{"compound": "CdGeAs2", "space_group": "Amm2", "system": "Sb_Ge defect (site 2 of 2), substitution level 1/8", "method": "GGA-PBE", "lattice parameter along the a axis [Å]": 8.538, "cell length b [Å]": 8.463, "cell parameter along the c axis [Å]": 12.12, "mean distance between the dopant and its 4 nearest neighbours [Å]": 2.712, "relative variation of the volume per atom [%]": 1.890}
{"compound": "CoTa2O6", "space_group": "C2/m", "method": "PW91+U", "maximum site-projected spin moment [μ_B]": 2.758}
{"compound": "BiPO4(001)", "space_group": "Cmcm", "system": "d_slab = 14.4 Å", "method": "GGA-PBEsol", "surface energy σ [J m-2]": 0.4}
{"compound": "Sb2Se2Te", "space_group": "R3m", "system": "isolated sheet, 3L", "method": "LDA", "remark": "doubtful", "ionization energy [eV]": 5.5}